First-principles data

[DFT (PBE)] TiOHCl [Pmm2], ε_biax = -0.8% in the (001) plane: DOS within ~0.2 eV of EF = 0.379 states/eV per atom, avg. Fermi velocity vF = 2.386 10⁵ m/s, spin polarisation near the Fermi level = -1.47 %, maximum local spin moment = 0.658 Bohr magnetons
[r²SCAN+rVV10] VNbCN [P3m1], ε_biax = -1.5% in the (11-20) plane: DOS within ~0.2 eV of EF = 0.515 states/eV per atom, avg. Fermi velocity vF = 3.614 10⁵ m/s
[r²SCAN+rVV10] Sn4P3 (tetratin triphosphide) [R-3m] (remark: doubtful): DOS within ~0.2 eV of EF = 0.280 states/eV per atom
[DFT (PBE)] ordered FeSe0.5S0.5 [P-6m2], at the lattice parameters of Ti2SeS: DOS within ~0.2 eV of EF = 1.132 states/eV per atom, avg. Fermi velocity vF = 2.220 10⁵ m/s, spin polarisation near the Fermi level = -30.06 %, maximum local spin moment = 2.952 Bohr magnetons
[PW91] PtBi2 [P31m]: DOS within ~0.2 eV of EF = 0.422 states/eV per atom
[TPSS] Ti2CN [R-3m], +1% biaxial strain in the (0001) plane: DOS within ~0.2 eV of EF = 0.331 states/eV per atom, avg. Fermi velocity vF = 5.936 10⁵ m/s
[DFT (PBEsol)] NbWSe4 [P-6m2], ε_biax = -3.6% in the (0001) plane: DOS within ~0.2 eV of EF = 0.536 states/eV per atom
[DFT (PBE)] Ta2Nb3C5 [Immm], +0.75% uniaxial strain along [100]: DOS within ~0.2 eV of EF = 0.350 states/eV per atom
[DFT (LDA)] Cu3Ni5 [I4/mmm]: DOS within ~0.2 eV of EF = 1.302 states/eV per atom, spin polarisation near the Fermi level = -60.20 %, maximum local spin moment = 0.425 Bohr magnetons
[DFT (PBE)] GeCSi6 [R3], -3% biaxial (0001) strain at constant perpendicular cell length: DOS within ~0.2 eV of EF = 0.161 states/eV per atom, energy relative to the unstrained structure = 21.37 meV per atom, average in-plane stress (tensile positive) = -7.291 GPa
[WC] Nb6SiAs [Pm-3]: DOS within ~0.2 eV of EF = 0.980 states/eV per atom
[SCAN] Ag5Ge2 [R-3m]: DOS within ~0.2 eV of EF = 0.310 states/eV per atom
[DFT (LDA)] CsCl-type nickel monoaluminide, ε_biax = -0.75% in the (111) plane: DOS within ~0.2 eV of EF = 0.392 states/eV per atom, avg. Fermi velocity vF = 7.238 10⁵ m/s, energy relative to the unstrained structure = 1.657 meV per atom, average in-plane stress (tensile positive) = -3.271 GPa
[DFT (PBE)] InGa2As2Bi [P3m1]: DOS within ~0.2 eV of EF = 0.202 states/eV per atom
[DFT (LDA)] CoMnO3 [R-3] (remark: not the ground state): DOS within ~0.2 eV of EF = 0.681 states/eV per atom, spin polarisation near the Fermi level = -81.91 %, maximum local spin moment = 2.909 Bohr magnetons
[WC] ordered In0.5Ga1.5NAs [Pm], ε_biax = +1.5% in the (001) plane: DOS within ~0.2 eV of EF = 0.105 states/eV per atom, energy relative to the unstrained structure = 4.254 meV per atom, average in-plane stress (tensile positive) = 2.494 GPa